Calculated properties

According to PBEsol, Ca3GeO5 [P-43m] has an ε$_{s}$ of 12.4.
According to PBEsol, tetragonal hafnium oxide (-1.2% biaxial strain in the (100) plane) (remark: doubtful: two programs disagree under PBEsol) has an ε$_{s}$ of 88.0. Experiment gives unstrained HfO2 (phase not stated) a static permittivity of 25 (298 K).
According to r2SCAN, Al$_{4}$GaPAs$_{4}$ [No. 44] has an ε$_{s}$ of 10.6.
At the r2SCAN level, SrNbSbO6 [Cm] shows an ε$_{s}$ of 12.1.